1. trigonal Mg$_6$S$_2$Se$_3$Te (space group P3m1), neutral magnesium-site vacancy (V$_{\mathrm{Mg}}$) (next to 3 Se and 1 Te), 48-atom supercell, elemental reference states: AM05 (remark: doubtful: it includes the strain energy of another functional's geometry) formation enthalpy 4.18 eV
2. PbCdI4 (space group P3m1), neutral Cd-on-Pb antisite, 24-atom cell, from the pure elements: revPBE+D3(BJ) formation enthalpy 0.28 eV
3. KMnAs (space group P4/nmm), neutral K vacancy, 24-atom cell, from the pure elements: GGA-PBEsol formation enthalpy 1.04 eV
4. orthorhombic ordered Ge$_{0.5}$Si$_{0.5}$O$_2$ (space group Cmmm), neutral oxygen-site vacancy (V$_{\mathrm{O}}$) (next to 2 Ge and 1 Si), 24-atom supercell, elemental reference states: AM05 (remark: doubtful: it includes the strain energy of another functional's geometry) formation enthalpy 4.34 eV
5. Hf3Ti2N5 (space group R-3m), neutral Hf vacancy (site 2 of 2), 40-atom cell, from the pure elements: r2SCAN+SOC (remark: doubtful: it includes the strain energy of another functional's geometry) formation enthalpy 2.68 eV
6. C15 V$_2$Zr (space group Fd$\bar{3}$m), neutral hydrogen interstitial (H$_{\mathrm{i}}$), 24-atom simulation cell, V-rich chemical potentials: rSCAN (remark: doubtful: it includes the strain energy of another functional's geometry) formation enthalpy -0.95 eV
7. tetragonal Al$_2$Ru (space group I4/mmm), neutral antisite ruthenium on the aluminum sublattice (Ru$_{\mathrm{Al}}$), biaxially strained by -0.5% in the (001) plane, supercell of 27 atoms, ruthenium-rich: r²SCAN (remark: doubtful: it includes the strain energy of another functional's geometry) formation enthalpy 0.66 eV
8. orthorhombic Si$_4$TaTi (space group F222), neutral tantalum-site vacancy (V$_{\mathrm{Ta}}$), 36-atom supercell, elemental reference states: r²SCAN (remark: doubtful: it includes the strain energy of another functional's geometry) formation enthalpy 3.79 eV